Computed values

Formula	Case	Functional	Remark	Result
dimer-reconstructed Si(100)-(2×1) surface with each dimer atom capped by one F	etch step (*Si)GeF3 → *SiF + GeF2(g) (GeF2 leaving; once the site has reacted with 2 F2; Ge in place of the reacting Si atom), cell area 1.18 nm²	transition-state theory on r2SCAN+rVV10	this method missed its lab check on barriers	log10 of the rate constant of crossing the barrier in s⁻¹ (25 °C) -6.6; log10 of the rate constant of crossing the barrier in s⁻¹ (250 °C) 1.9; log10 of the rate constant of crossing the barrier in s⁻¹ (600 °C) 6.4
bare β-Si3N4(0001)	etch step CHF3(g) → CHF (on 1 N) + 2 F (each on 1 Si), with the surface's Si-N parted, and Si-N and Si-N formed (CHF3 breaking its C-F bond), 1.50 nm² cell	transition-state theory on rev-vdW-DF2//r2SCAN+rVV10	not checked against measurements; the surface is metastable, as it has a lower form	log10 of the rate constant of crossing the barrier in s⁻¹ (from the start of the path, 25 °C) 11.0; log10 of the rate constant of crossing the barrier in s⁻¹ (from the start of the path, 250 °C) 11.8; log10 of the rate constant of crossing the barrier in s⁻¹ (from the start of the path, 600 °C) 12.2
α-cristobalite SiO₂(101) with a single-silanol density of 4.9 nm⁻²	reaction O-H* + LaCp3 → O-La(C5H5)2* + CpH (first ligand exchange), simulation cell of area 1.63 nm²	transition-state theory on r2SCAN+rVV10	this method missed its lab check on barriers; the products lie above the transition state	log10 of the rate constant of crossing the barrier in s⁻¹ (from the adsorbed state, 100 °C) 4.5; log10 of the rate constant of crossing the barrier in s⁻¹ (from the adsorbed state, 200 °C) 6.2; log10 of the rate constant of crossing the barrier in s⁻¹ (from the adsorbed state, 300 °C) 7.3; log10 of the rate constant of crossing the barrier in s⁻¹ (from the adsorbed state, 400 °C) 8.1
non-crystalline HfO₂ with 6.7 surface OH per nm²	reaction O-AlMe2* + H2O → O-AlMe(OH)* + CH4 (co-reactant's ligand exchange; following O-H* + AlMe3 → O-AlMe2* + CH4; the grafted Al is bonded to one O and one OH of the surface), surface supercell of 1.19 nm²	transition-state theory on HSE06-D3(BJ)//r2SCAN+rVV10	r2SCAN+rVV10 missed its lab check on barriers; a higher saddle may lie on the way; one patch of a glass that a learned potential made; the barrier may be largely the molecule's release from another site	log10 of the rate constant of crossing the barrier in s⁻¹ (from the adsorbed state, 300 °C) 5.0; log10 of the rate constant of crossing the barrier in s⁻¹ (from the adsorbed state, 400 °C) 6.2
H-terminated Ge(001)-(2×1) except at the reaction site	reaction GeCl3* + H* → GeCl2* + HCl(g) (elimination from an adsorbed fragment; the group's Cl leaves with the other site's H) at neighbouring atoms of two dimers in one row (Ge-GeCl3 and Ge-H), surface supercell of 2.56 nm²	transition-state theory on r2SCAN+rVV10	not checked against measurements; the products lie above the transition state	log10 of the rate constant of crossing the barrier in s⁻¹ (300 °C) -4.0; log10 of the rate constant of crossing the barrier in s⁻¹ (400 °C) -1.3; log10 of the rate constant of crossing the barrier in s⁻¹ (500 °C) 0.7